r2SCAN run on Ga1 Rh1 Zr1 [P-62m] (remark: metallic, and in good metals electrons carry most of the heat) finished: K/G = 3.39, longitudinal speed of sound = 5.08 km s⁻¹, transverse sound velocity = 2.34 km s⁻¹, Debye velocity = 2.63 km s⁻¹, Debye temperature (ΘD) = 306 K, minimum lattice contribution to the thermal conductivity = 0.82 W/m·K
r2SCAN run on Al1 Ir2 La2 [Cmce] finished: interband contribution to ε2 at 3 eV = 15, interband contribution to ε2 at 5 eV = 8.2
r²SCAN+rVV10 run on Rb4CePu3S8 [R-3m] finished: magnetization = 0.41 T
r2SCAN run on Ag3 Br2 F6 Sn1 [C2/m] finished: first-neighbor distance r(Sn–F) = 1.97 Å, first-neighbor distance r(Ag–F) = 2.44 Å, first-neighbor distance r(Ag–Br) = 2.58 Å